Formula & Case & Functional & Remark & Result \\
\hline
pristine (110) facet of GaP & reaction Te(C2H5)2(g) → TeC2H5* + C2H5* (dissociative adsorption; TeC2H5 goes to the Ga atom and C2H5 to the P atom) at two bonded surface atoms (bare Ga and bare P), 1.25 nm² cell & r2SCAN+rVV10 & its k-points omit Γ, so the gap may be too wide & highest occupied level of the slab relative to the vacuum level before the reaction -5.79 eV; E_LUMO − E_vac of the slab before reaction -3.92 eV \\
pristine (11-20) facet of AlN & reaction Zn(C2H5)2(g) → ZnC2H5* + C2H5* (dissociative adsorption; ZnC2H5 goes to the N atom and C2H5 to the Al atom) at two bonded surface atoms (bare Al and bare N), 1.07 nm² cell & r2SCAN+rVV10 & its k-points omit Γ, so the gap may be too wide & highest occupied level of the slab relative to the vacuum level before the reaction -6.06 eV; E_LUMO − E_vac of the slab before reaction -2.03 eV \\
Ge(100)-(2×1), with one Br on each dimer atom & etch step (*Ge)2(*GeBr)GeBr + MeOH(g) → (*Ge)2(*GeBr)Ge(OCH3) + HBr(g) (MeOH replacing Br), 1.28 nm² cell & r2SCAN+rVV10 & its k-points omit Γ, so the gap may be too wide & highest occupied level of the slab relative to the vacuum level before reaction -6.04 eV; vacuum-aligned LUMO level of the starting slab -4.78 eV; top of the slab's occupied states relative to vacuum at the end of the step, with any evolved gas removed -5.87 eV; E_LUMO − E_vac of the slab (after the step, any gaseous product desorbed) -4.59 eV \\
(100)-oriented Si0.5Ge0.5 with a 2×1 surface whose dimer atoms each carry one F & etch step (*Ge)(*Si)GeF2 + F2(g) → (*Si)GeF3 + *GeF (F2 breaking the Ge-Ge back bond; once the site has reacted with 1 F2), at the Ge that starts bonded to F at 1.72, F at 1.78, Si at 2.40 and Ge at 2.43 Å, whose 2.43 Å bond breaks, 1.22 nm² cell & r2SCAN+rVV10 & its k-points omit Γ, so the gap may be too wide; one random arrangement of the alloy & highest occupied level of the slab relative to the vacuum level before reaction -7.05 eV; vacuum-aligned LUMO level of the starting slab -5.56 eV; top of the slab's occupied states relative to vacuum at the end of the step, with any evolved gas removed -7.27 eV; E_LUMO − E_vac of the slab (after the step, any gaseous product desorbed) -5.62 eV \\
α-cristobalite SiO2(101) with 4.9 single silanols per nm² & reaction Si-O-H* + Ti(OMe)4 → Si-O-Ti(OMe)3* + MeOH (next cycle's ligand exchange; following O-H* + SiCl4 → O-SiCl3* + HCl and then O-SiCl3* + H2O → O-SiCl2(OH)* + HCl and then O-SiCl2(OH)* + H2O → O-SiCl(OH)2* + HCl and then O-SiCl(OH)2* + H2O → O-Si(OH)3* + HCl; the grafted Si is bonded to one O of the surface), 1.63 nm² cell & r2SCAN+rVV10 & - & highest occupied orbital energy E_HOMO of the reacted slab (vacuum level at zero, any gaseous product desorbed) -6.99 eV; vacuum-referenced LUMO level of the slab after the step and desorption of any gaseous product -2.56 eV; change in slab dipole per cell along the outward normal from before to after the step, once any volatile product has left -0.17 e Å \\
pristine (11-20) facet of AlN & neutral Zn atom on Al's site, 1.07 nm² cell & r2SCAN+rVV10 & its k-points omit Γ, so the gap may be too wide & highest occupied level of the slab (with Zn in the third atomic layer, relative to vacuum) -6.09 eV; lowest unoccupied level of the slab (with Zn in the third atomic layer, relative to vacuum) -5.78 eV; highest occupied level of the slab (with Zn in the fourth atomic layer, relative to vacuum) -5.79 eV; lowest unoccupied level of the slab (with Zn in the fourth atomic layer, relative to vacuum) -5.51 eV \\
hydroxylated In2O3(111) (bixbyite) with 3.4 μ-OH per nm² & reaction O-H* + SiCl4 → O-SiCl3* + HCl (first ligand exchange), 1.78 nm² cell & r2SCAN+rVV10 & - & highest occupied level of the slab relative to the vacuum level before the reaction -5.77 eV; E_LUMO − E_vac of the slab before reaction -4.03 eV; highest occupied orbital energy E_HOMO of the reacted slab (vacuum level at zero, any gaseous product desorbed) -6.14 eV; vacuum-referenced LUMO level of the slab after the step and desorption of any gaseous product -4.39 eV \\
bare 2×1-reconstructed diamond(100) with symmetric dimers & etch step F2(g) → 2 F (each on 1 C) (F2 breaking its F-F bond), 1.01 nm² cell & r2SCAN+rVV10 & its k-points omit Γ, so the gap may be too wide; r2SCAN+rVV10's magnetism here may be an artefact & highest occupied level of the slab relative to the vacuum level before reaction -5.95 eV; vacuum-aligned LUMO level of the starting slab -4.12 eV \\